DFT results

When Pt3IrGeSi3 (Pm) is calculated with DFT (PBE), the calculated band gap Eg is 0.00 eV.

We ran DFT (PBEsol) on SrPbTi2O6 (I-42m, tetragonal) (on the lattice of SrCaTi2O6) (remark: without LO-TO splitting) and found that its highest Γ-point phonon frequency is 848 cm^-1.

We ran MACE-MPA-0 (machine-learned potential) on Cd4HgS2Te3 (Cm) and found that its B0 is 38 GPa.

When TiNbN2 (I41/amd, tetragonal) is calculated with DFT-LDA, the density is 7.195 g/cm^3, the average nearest-neighbor distance is 2.102 angstrom, the cell length a is 4.272 angstrom, the unit cell dimension c is 8.537 angstrom and the minimum nearest-neighbour distance for Nb is 2.136 angstrom.

We ran DFT (PBEsol) on hexagonal niobium diboride and found that its cell length a is 3.095 angstrom, its unit cell dimension c is 3.283 angstrom, its density is 6.986 g/cm^3 and its average nearest-neighbor distance is 2.000 angstrom. Experimentally, it has a = 3.11, c = 3.27 Å (C32 (AlB2 type)) and a density of 7 g/cm³ (ε, hexagonal, theoretical density).

We ran r2SCAN+D3(BJ) on zirconium(IV) selenide (I41/amd, tetragonal) and found that its heat of formation is -1.43 eV/atom.

We ran DFT-LDA on MgZnS2 (P4/mmm) and found that its volume is 16.4 Å³ per atom.

We ran DFT (PBE) on Cd6S3Se2Te (P3m1) (+0.75% biaxial strain in the (0001) plane) and found that its lattice strain perpendicular to the (0001) planes is -0.656 %.

We ran DFT (PBEsol) on ordered Sn0.2Si0.8C (R3m, rhombohedral) and found that its hole effective mass (harmonic mean over directions) is 0.607 m₀.

We ran DFT (PBEsol) on PtGe3Se3Te (P4/mmm, tetragonal) (-1% uniaxial strain along [110]) and found that its calculated band gap Eg is 0.00 eV.

We ran optB88-vdW on disodium hexachlorostannate (Fm-3m, cubic) and found that its calculated band gap Eg is 1.70 eV.

We ran optB88-vdW on Hf2CN (P2/m) (remark: doubtful: it includes the strain energy of another functional's geometry) and found that its E − E(Pm ordering) is -5.121 meV/atom.